Simulation summary

4H-silicon carbide, complex formed by a hydrogen interstitial and an oxygen interstitial (Hᵢ–Oᵢ), 4H polytype, charge 0, spin 1/2, about C1 symmetry, nucleus: C with 4 Si at 1.87 to 1.90 Å, 4.48 Å from the atom with the most spin; DD-PBE0 on HSE06 geometries (remark: this charge is never the stable one); A_iso(¹³C) 25.4 MHz; dipolar part of the ¹³C hyperfine interaction, (A∥ − A_iso)/2 1.03 MHz; site spin magnetisation (Voronoi-cell integration) 0.012 electrons